1. molybdenum germanide MoGe (P2₁3, cubic): DFT (r2SCAN) K0 201 GPa
2. HgZnSe2 (R3m): r2SCAN+rVV10 K0 59 GPa
3. LaRuSiN (P4/nmm, tetragonal): DFT (r2SCAN) K0 159 GPa
4. Ag₂CuAsSe₄ (I-42m, tetragonal): r2SCAN+rVV10 K0 60 GPa
5. zirconium nitride Zr₇N₈ (Fm-3m, cubic): DFT (r2SCAN) K0 235 GPa
6. calcium hafnium nitride CaHfN₂ (R-3m, rhombohedral): DFT (r2SCAN) K0 181 GPa
7. ordered Sr₀.₇₅Ca₀.₂₅HfO₃ (Pm, monoclinic): r2SCAN+rVV10 K0 171 GPa
8. silver zinc indium sulfide Ag₂ZnIn₂S₅ (Cm, monoclinic): r2SCAN+rVV10 K0 65 GPa
9. ordered Cd₀.₅Zn₀.₅SnAs₂ (I-4, tetragonal): r2SCAN+rVV10 K0 61 GPa
10. LiAgV₂O₄F₄ (P2/c, monoclinic): r2SCAN+rVV10 K0 75 GPa
11. vanadium chromium carbide V₃Cr₃C (Fd-3m, cubic): DFT (r2SCAN) K0 258 GPa
12. mercury selenide Hg₅Se (C2/m, monoclinic): r2SCAN+rVV10 K0 46 GPa
13. Li3V5O8 (R-3m): DFT (r2SCAN) K0 156 GPa
14. intermetallic PaSc₂ (R-3m, rhombohedral): DFT (r2SCAN) K0 67 GPa
15. intermetallic Sr₃MgCd₃ (C2/m, monoclinic): r2SCAN+rVV10 K0 28 GPa
16. W4Cr5 (I4/mmm): DFT (LDA) K0 309 GPa
17. barium strontium iodide BaSr₂I₆ (C2/c, monoclinic): r2SCAN+rVV10 K0 18 GPa
18. SrNi4Sn2 (I4/mcm): DFT (LDA) K0 127 GPa
19. ScSbO4 (P2/c): DFT (r2SCAN) K0 182 GPa
20. iron copper antimonide FeCuSb (P4/nmm, tetragonal): DFT (r2SCAN) K0 106 GPa
21. Dy₃Ni₂B₂N₃ (I4/mmm, tetragonal): DFT (r2SCAN) K0 194 GPa
22. hafnium zirconium nitride HfZr₂N₄ (Pnma, orthorhombic): DFT (r2SCAN) K0 186 GPa
23. CaS3O10 (P21/c): DFT (r2SCAN) K0 31 GPa
24. CdIn5O8 (F-43m): DFT (r2SCAN) K0 146 GPa